Calculated properties

Formula; Symmetry; Case; Functional; Result
C4NZr5; C2/m; neutral missing zirconium atom (site 1 of 3), simulation box of 30 atoms; r2SCAN; mean density of states in a window of roughly ±0.4 eV centred on EF 0.307 states/eV per atom
GdLa2O3; P-3m1; (10-10) facet, thickness t = 6.1 Å; HSEsol; WF 3.14 eV
Co7Ge6Hf4; Im-3m; nickel incorporated on the germanium sublattice, 1 in every 12 substituted; r2SCAN; mean density of states in a window of roughly ±0.4 eV centred on EF 0.434 states/eV per atom
Al3GaIn2N6; R3; neutral missing indium atom (site 1 of 2), simulation box of 48 atoms; PBEsol; "net spin magnetization integrated over the cell 3 Bohr magnetons; largest local magnetic moment (spin contribution) 0.472 Bohr magnetons"
Cu3Mo2O12W2Y; C2/m; -; r2SCAN; "mean density of states in a window of roughly ±0.4 eV centred on EF 0.300 states/eV per atom; spin polarization P close to the Fermi level 11.67 %; mixing energy relative to YW4Cu3O12 and YMo4Cu3O12 in the Im-3 structure -48.73 meV per atom"
AuBa2Se; Cmcm; -; PBEsol; "mean density of states in a window of roughly ±0.2 eV centred on EF 0.630 states/eV per atom; Hill shear modulus 14.44 GPa; polycrystalline Young's modulus (Hill) 37.61 GPa; Poisson's ratio from the Hill-averaged bulk and shear moduli 0.302; polycrystalline longitudinal elastic wave velocity vl 2.752 km/s; polycrystalline transverse sound velocity 1.465 km/s"
CrMnV2; Fm-3m; -; r2SCAN; "mean density of states in a window of roughly ±0.2 eV centred on EF 0.621 states/eV per atom; mean Fermi speed 4.685 10⁵ m/s"
SiTe; C2; 2D sheet, N = 2 layers; vdW-DF-cx; E_vac − E_CBM 3.76 eV